MgB2GeN4 (space group #121), at 16 GPa by HSE06 -> theoretical band gap E_g 4.51 eV
AgI3 (space group #166) by PBEsol -> lowest Γ-point phonon frequency excluding acoustic modes (imaginary reported as negative) 36.82 1/cm
HfZr2BC (space group #15) by HSE06 -> cell volume per atom 16.1 Å³/atom
KRb3Pt2H4 (space group #115), -2.4% uniaxial deformation along [100], cell otherwise fixed by r2SCAN -> lowest Γ-point phonon frequency excluding acoustic modes (imaginary reported as negative) 35.87 1/cm, mean high-frequency relative permittivity 3.253, static refractive index n(0) averaged over directions 1.804
HfZr3Pd2 (space group P4mm), at 2 GPa by LDA -> cell volume per atom 18.5 Å³/atom
ZrSc5C3 (space group #8) by PBEsol -> cell volume per atom 17.1 Å³/atom
Mg3BeN2O (space group #123) by HSE06 -> theoretical band gap E_g 2.32 eV
Au2GeSb (space group #166) by MS-B86bl -> cell volume per atom 20.8 Å³/atom
silicon carbide (space group #187), uniaxial strain ∥ [0001]: -1% by rev-vdW-DF2 -> theoretical smallest direct gap 1.796 eV; vs expt.: unstrained SiC (cubic, F-43m): smallest direct gap 6.0 eV (300 K)
ZnThBr6 (space group C2/m) by rVV10 -> E_form -1.62 eV atom⁻¹
γ-silicon nitride (space group #227), uniaxial strain ∥ [001]: +0.8% by MS0 -> strain energy E_s 0.986 meV per atom, uniaxial stress σ (positive in tension) 3.681 GPa
tricalcium aluminate (space group #139) by PBEsol (remark: without LO-TO splitting) -> ω_max(Γ) 760 1/cm
orthorhombic calcium metagermanate perovskite, uniaxial strain ∥ [001]: +1% by r2SCAN -> strain energy E_s 0.880 meV per atom, uniaxial stress σ (positive in tension) 2.753 GPa
PtAl4Si (space group #166) by LDA (remark: doubtful: it includes the strain energy of another functional's geometry) -> E_form -0.47 eV atom⁻¹
K2ZnGeO4 (space group I-4) by PBEsol -> directionally averaged hole effective mass (harmonic mean) 2.460 m0, VRH shear modulus G 24.73 GPa, Hill-averaged Young's modulus 65.38 GPa, elastic constant C11 133.7 GPa, elastic constant C12 40.45 GPa
PbHg2TeSSe (space group #4) by HSE12 -> theoretical smallest direct gap 2.227 eV
SrCaCdS3 (space group #15) by WC -> cell volume per atom 22.9 Å³/atom
InAlSb2 (space group P-4m2) by r2SCAN -> cell volume per atom 32.2 Å³/atom
ordered Sn0.125Ge0.25Si0.625 (space group #25), biaxial ε_∥ = -3.6%, (100) plane by PET-OMat-S (machine-learned potential) (remark: without LO-TO splitting) -> ω_max(Γ) 493 1/cm
LaCoCd5 (space group #123) by PBEsol -> D_calc 8.002 g cm⁻³, mean nearest-neighbour (NN) spacing 2.853 Å, a-axis lattice constant 4.602 Å, length of lattice vector c 7.444 Å, avg. 1NN shell distance (Cd site) 2.996 Å
Hf3SSe2Te3 (space group #156), under biaxial strain of -4.5% in the (0001) plane, other dimensions fixed by HSE06+D3(BJ) -> DOS within ~0.2 eV of E_F 0.208 states/eV per atom, strain energy E_s 45.75 meV per atom, mean in-plane stress σ_∥ (positive = tensile) -7.202 GPa
wurtzite AlP (space group P63mc), -1.6% biaxial strain in the (0001) plane by r2SCAN -> cell volume per atom 20.0 Å³/atom
CaCdHgF6 (space group #44) by r2SCAN -> D_calc 6.346 g cm⁻³, mean nearest-neighbour (NN) spacing 2.349 Å, a-axis lattice constant 3.855 Å, cell parameter along the b axis 5.468 Å, length of lattice vector c 11.60 Å, avg. NN distance at the Cd site (8 neighbors) 2.345 Å
Rb2NaTeH (space group #123) by PET-OMat-S (machine-learned potential) (remark: without LO-TO splitting) -> ω_max(Γ) 701 1/cm